Computed values

LDA gives a (110)-oriented surface of Cs2ZrCl4Br2 (#12) (d_slab = 12.7 Å) (remark: doubtful: it includes the strain energy of another functional's geometry) a surface energy of 0.16 J/m².
AM05 predicts that a (001)-oriented surface of HfNb2Sb (#63) (d_slab = 5.3 Å) (remark: doubtful: it includes the strain energy of another functional's geometry) has a surface energy of 2.05 J/m².
r2SCAN+SOC gives a (100)-oriented surface of YPtAg2 (#139) (d_slab = 8.0 Å) a surface energy of 1.47 J/m².
MS-PBEl predicts that a (100)-oriented surface of Zr2TaGe2 (#127) (d_slab = 6.9 Å) (remark: doubtful: it includes the strain energy of another functional's geometry) has a surface energy of 2.41 J/m².